With rev-vdW-DF2, we obtain for substitutional N on one Se site with an adjacent Se vacancy on the opposite side of free-standing monolayer 2H-WSe₂ (remark: not checked against measurements) an association energy for neutral pair from neutral constituents (energy cost of separating the pair) of 0.52 eV.
Calculations on paired Ru and Al vacancies in Ru₂Al₃ (space group I4/mmm, No. 139) with r²SCAN (remark: not checked against measurements; uses lower magnetic states in which it wasn't relaxed) yield an association energy for Al vacancy and Ru vacancy (energy cost of separating the pair) of 0.80 eV.
With GGA-PBEsol, we obtain for Al on Ti's site paired with one Ti vacancy in Al3Ti (space group I4/mmm) (D022 structure) (remark: not checked against measurements) an association energy for Ti vacancy and Al on Ti's site (energy cost of separating the pair) of 0.10 eV.
With HSE, we obtain for a vacancy of S beside a vacancy of S across the layer in free-standing monolayer SnS (puckered) (remark: not checked against measurements) an association energy for neutral pair from neutral constituents (energy cost of separating the pair) of 0.47 eV.
Calculations on complex of one Co atom on an Si site and one Si vacancy in CoSi (space group P2₁3, No. 198) with r²SCAN (remark: not checked against measurements; uses lower magnetic states in which it wasn't relaxed) yield an association energy for Si vacancy and Co on Si's site (energy cost of separating the pair) of 0.20 eV.
With HSE, we obtain for O on S's site beside a vacancy of S in the same plane in free-standing monolayer 2H-MoS2 (remark: not checked against measurements) an association energy for neutral pair from neutral constituents (energy cost of separating the pair) of 0.02 eV.
With GGA-PBEsol, we obtain for V_Al–V_Al divacancy in Al (space group Fm3̄m, No. 225) (remark: not checked against measurements) an association energy for 2 × Al vacancy (energy cost of separating the pair) of 0.02 eV.
With RPBE, we obtain for paired Rh and Si vacancies in RhSi (space group P2₁3, No. 198) (remark: not checked against measurements) an association energy for Si vacancy and Rh vacancy (energy cost of separating the pair) of 0.16 eV.
With r²SCAN, we obtain for paired Al and Ta vacancies in Al₃Ta (space group I4/mmm, No. 139) (D022 structure) (remark: not checked against measurements) an association energy for Al vacancy and Ta vacancy (energy cost of separating the pair) of 0.18 eV.
With r²SCAN, we obtain for paired Cu and Al vacancies in Cu₃Al (space group Pmmn, No. 59) (with the a axis shorter than b) (remark: not checked against measurements; its lowest form is 2 × Cu vacancy plus Cu on Al's site) an association energy for 2 × Cu vacancy and Cu on Al's site (energy cost of separating the pair) of 0.05 eV.
Calculations on complex of one Ca atom on an Al site and one Al vacancy in Al₂Ca (space group Fd3̄m, No. 227) with RPBE (remark: not checked against measurements) yield an association energy for Al vacancy and Ca on Al's site (energy cost of separating the pair) of 0.27 eV.
With RPBE, we obtain for complex of one Nb atom on an Al site and one Al vacancy in Al₃Nb (space group I4/mmm, No. 139) (D022 structure) (remark: not checked against measurements; uses lower magnetic states in which it wasn't relaxed) an association energy for Al vacancy and Nb on Al's site (energy cost of separating the pair) of 0.34 eV.